DFT results

amorphous 2:3:1 indium-gallium-zinc oxide, O atom (bonded to 1 In and 2 Ga; 2.32 Å from the defect) at an O vacancy holding one H (charge -1; as H on metal; the missing O was bonded to 1 In, 2 Ga and 1 Zn; nearest metals Zn at 1.6 Å, Ga at 2.0 Å, Ga at 2.1 Å, In at 2.5 Å and Ga at 2.9 Å) by HSE06 on r²SCAN geometries (remark: such values missed their lab check; a learned potential made the glass; it may ionize in a larger cell; metals trap two of the electrons, and in HSE06 such forms are almost never as stable as charge +1) -> ¹⁷O quadrupole coupling C_Q (eQV_zz/h) 6.52 MHz
Al in place of Si at the WSi₂(110) (tetragonal) / TaN(0001) (WC-type, Ta-terminated) coincidence interface, A = 0.71 nm² per solute, coincidence lattice of 4:9 surface meshes, azimuthal rotation 0.2°, TaN strained by 3.1% and 2.3% by RPBE (remark: not checked against measurements; an idealized interface, with no sites tried inside the TaN) -> energy change on moving the solute from a substitutional site in bulk WSi₂ to the most stable segregation site -0.16 eV
substitutional Si on an Mo site at the coincidence interface between tetragonal MoSi₂(110) and O-terminated α-quartz SiO₂(0001), single antisite per 1.59 nm², domain-matched 9:7 in surface cells, rotated 19°, residual strain of 4.4% and 4% in the SiO₂ by r2SCAN (remark: not checked against measurements; an idealized interface, with no sites tried inside the SiO2; the partner has distorted; the conductor would break within itself first; the fracture surfaces are metastable; the bare oxygen-rich face may have a lower form) -> fracture-surface segregation energy of an antisite atom in MoSi₂, from a bulk substitutional site to the MoSi₂ fracture surface, negative if bound -7.09 eV
gas-phase ligand exchange TiCpCl3 + Al(CH3)3 → Ti(CH3)Cl3 + Al(CH3)2Cp by ωB97X-D3(BJ) -> newly formed Ti–C bond distance in product 1 2.01 Å, Mayer bond index for the Ti-C bond formed in the first product 1.20, q_Ti (Hirshfeld, product 1) 0.45 e, d(Al–C) of the new bond in the second product 2.26 Å, MBO(Al–C) for the new bond in the second product 1.88, Hirshfeld (stockholder) charge on the second product's Al atom 0.50 e
RuAl in Pm3̄m, No. 221, yttrium diffusion by exchange with a vacancy, substitutional on the Al site, paired with V_Al by optB86b-vdW on r²SCAN geometries (remark: the same calculation in r2SCAN missed its lab check; a structure wasn't relaxed in its final electronic state; an upper bound; the vacancy wasn't relaxed in its final electronic state) -> Q at fixed vacancy concentration 2.78 eV
C-type Y₂O₃, silicon-for-yttrium substitution neighboring an interstitial hydrogen atom, charge +1, spin 1/2, on the Y site with 6 O at a mean 2.28 Å, about C1 symmetry, nucleus: O with 1 Si at 1.67 Å and 3 Y at 2.34 to 2.63 Å, 1.67 Å from the atom with the most spin by HSE06 (remark: this charge is never the stable one) -> l = 1 component of the spin population in the atom's PAW sphere 0.057 electrons
GaAs, oxygen-for-arsenic substitution neighboring a zinc-for-gallium substitution, charge 0, C3v symmetry, local vibrational mode: the 2nd highest of 2 by r2SCAN (remark: may lie within the host's longitudinal optical band) -> mode kinetic energy fraction on the defect O 0.44, maximum kinetic energy distribution (KED) fraction among the 3 gallium atoms 2.02 Å from the defect's oxygen 0.07, 2nd largest fractional contribution to the mode kinetic energy among the 3 Ga neighbours 2.02 Å away from the O of the defect 0.07, squared amplitude of the normalised mass-weighted eigenvector on a Ga atom 2.02 Å from the defect O, 3rd largest of 3 such values 0.07, angle between ⟨111⟩ and the displacement of the defect O atom 0 °
monoclinic HfO₂, osmium-for-hafnium substitution, charge -1, spin 1/2, about C1 symmetry, nucleus: Os with 6 O at 2.01 to 2.21 Å, part of the defect and with the most spin by DD-PBE0 on HSE06 geometries (remark: transition-metal guests' couplings missed their lab check; the orbital term is left out, and may be large; the isotropic part lacks core polarization) -> axial part b of the ¹⁸⁹Os hyperfine interaction (A∥ = a_iso + 2b) 69.5 MHz
Ge(100)-(2×1):H, one H per surface dimer atom, reaction Ge-H* + AlMe3 → Ge-Me* + AlHMe2 (ligand's swap with surface hydrogen), 1.28 nm² slab cell by transition-state theory on ωB97M-V//r²SCAN+rVV10 (remark: not checked against measurements) -> lg(k/s⁻¹), adsorbed state → TS, at 300 °C 0.8, lg(k/s⁻¹), adsorbed state → TS, at 400 °C 2.5
dissociation of SiH(CH₃)₃* into SiH(CH₃)₂* and CH₃* on the Ru(0001) surface precovered with CH₃ at 5.9 nm⁻², simulation cell of 1.02 nm² in the surface plane by rev-vdW-DF2 (remark: this method missed its lab check on clean surfaces' barriers; any barrier to entering the layer is left out; only an estimate, as no saddle converged) -> ETS relative to the gas-phase reactant 0.12 eV
a Ga vacancy near the interface of pseudomorphic Al0.25Ga0.75N on GaN(0001), 6.2 Å into the GaN from interface 1, the Ga face, (0001), of GaN against Al0.25Ga0.75N, at a site bonded to 4 N, Fermi level at the VBM of GaN, against α-Ga by HISS (remark: one site in one model; the defect moves or rebonds away from this site; a hybrid's energy for a metal is a doubtful reference; not checked against measurements) -> formation energy (q = +4) 4.32 eV, formation energy (q = +3) 5.01 eV, formation energy (q = +2) 6.37 eV
a shorted capacitor of wurtzite AlN (0001) between Ru(0001) electrodes, 8 cation planes thick, hcp Ru strained to fit the film, abrupt single-domain model, with 1/3 N removed for each outermost cation at its top interface, polarized toward the top interface by r²SCAN+rVV10 (remark: not checked against measurements) -> electric field in the film perpendicular to the interfaces (positive in the polarisation direction) -13.9 MV/cm